| formula | method | result |
|---|---|---|
| AlCpCl2 adsorbed on Al-terminated γ-TiAl(110) | rev-vdW-DF2 | smallest bond length between Al of the adsorbate and Ti of the surface 2.68 Å; shortest bond from adsorbate Al to surface Al 2.79 Å; smallest bond length between Cl of the adsorbate and Al of the surface 2.38 Å; d_max(C-C) within the adsorbate 1.45 Å; adsorbate Al–C bond length 2.10 Å; adsorbate Al–Cl bond length 2.42 Å |
| Al(CH3)I adsorbed on Al-terminated Al3Ti(110) | rev-vdW-DF2 | smallest bond length between Al of the adsorbate and Ti of the surface 2.68 Å; shortest bond from adsorbate Al to surface Al 2.84 Å; smallest bond length between I of the adsorbate and Al of the surface 2.78 Å; adsorbate Al–C bond length 1.98 Å; adsorbate C–H bond length 1.10 Å; adsorbate Al–I bond length 2.85 Å |